{"formula": "rhombohedral B4C", "sg": "R-3m", "xc": "PBEsol", "cell volume per atom [Å^3/atom]": 7.3}